Computed values

DFT-PBE run on W2Ag (No. 69), (010)-oriented surface, 4.4 Å thin film finished: average nearest-neighbor distance = 2.598 Å, slab thickness between the outermost nuclei = 2.703 Å, minimum atomic pair distance r_min = 2.451 Å
DFT-PBEsol run on monoclinic GaAlO3 (No. 12), (100)-oriented surface, 17.5 Å thin film finished: average nearest-neighbor distance = 1.845 Å, slab thickness between the outermost nuclei = 15.68 Å, minimum atomic pair distance r_min = 1.810 Å